formula & symmetry & theory & result \\
\hline
KCaCuH4 & P21/m & r2SCAN & shortest Cu–H distance 1.60 Å; shortest Ca–H distance 2.37 Å; shortest K–H distance 2.69 Å \\
Cu$_2$CdTe$_3$O$_8$Cl$_2$ & P2/c, monoclinic & r²SCAN+rVV10 & cell volume per atom 16 A^3/atom \\
Mg$_6$In$_3$Al & P-3m1, trigonal & r2SCAN & interband ε$_2$ at 3 eV 4.6; interband ε$_2$ at 5 eV 0.94 \\
RbIn$_2$NpI$_6$ & R3, rhombohedral & r²SCAN+U & electric field gradient V$_{zz}$ at Rb 1.15 ×10²¹ V/m²; (V$_{xx}$ − V$_{yy}$)/V$_{zz}$ at the Rb site 0.00; absolute value of the nuclear quadrupole coupling constant of rubidium 3.72 MHz; highest Rb NQR frequency 1.86 MHz \\
LaZnSn & P6$_3$/mmc, hexagonal & r2SCAN & average Bader charge of La 1.45 e; average Bader charge of Zn -0.37 e; average Bader charge of Sn -1.08 e \\
Zr$_2$RhPd & Amm2, orthorhombic & r2SCAN & K$_0$ 156 GPa \\
CaZn$_5$ & Cmcm, orthorhombic & r2SCAN & spectral position of the reflectivity minimum 690 nm; reflectivity at the bottom of the spectral dip 57 % \\
NiMn$_2$O$_4$ & Fdd2, orthorhombic & r²SCAN+U & absolute value of the nuclear quadrupole coupling constant of manganese 9.57 MHz; highest Mn NQR frequency 2.55 MHz \\
Y$_3$CuGa$_3$ & C2/m, monoclinic & r2SCAN & free-carrier plasma energy without interband screening 2.35 eV; minimum principal-axis bare plasma energy ħω_p,min 1.80 eV; lowest plasmon energy ħω_pl 13.59 eV; plasmonic quality factor −ε$_1$/ε$_2$ at 633 nm 0.17; absorptance averaged over the solar spectrum in the opaque limit 47 %; luminous transmittance of a 10 nm thick film 36 % \\
CsKGeTe3 & P-1 & r²SCAN+rVV10 & absolute value of the nuclear quadrupole coupling constant of potassium 0.635 MHz; highest K NQR frequency 0.356 MHz; electric field gradient V$_{zz}$ at Ge 6.63 ×10²¹ V/m²; (V$_{xx}$ − V$_{yy}$)/V$_{zz}$ at the Ge site 0.99; absolute value of the nuclear quadrupole coupling constant of germanium 31.4 MHz; highest Ge NQR frequency 4.80 MHz \\
BaSrAuP & F-43m & r²SCAN+rVV10 & rate of change of the band gap with pressure -8.2 meV/GPa; calculated ∂E$_g$/∂(ln V) 0.39 eV; calculated volume deformation potential of the minimum direct band gap 0.53 eV; bulk modulus under hydrostatic loading 47.2 GPa \\
YPd$_2$CuAl$_4$ & R-3m, rhombohedral & r2SCAN & bulk resistivity times mean free path along the axis where the product is largest 28.5 ×10⁻¹⁶ Ω m² \\